{"formula": "CN adsorbed on the Ir(211) surface", "xc": "rev-vdW-DF2", "shortest C–Ir bond length between adsorbate and surface [Å]": 2.06, "shortest N–Ir bond length between adsorbate and surface [Å]": 2.07, "C–N bond length in the adsorbate [Å]": 1.34}